formula  space group  case  theory  remark  mean electron mass [m_e]
La$_{4}$Y$_{2}$O$_{9}$  C2/m, No. 12  under 15 GPa pressure  DFT (PBEsol)  -  1.10
WMo$_{3}$Te$_{8}$  Pmm2, No. 25  -  rev-vdW-DF2  doubtful  0.48